crystal, symmetry, functional, heat of formation [eV per atom]
SrTiCl6, R-3m, PET-MAD-S 1.6 (machine-learned potential), -2.2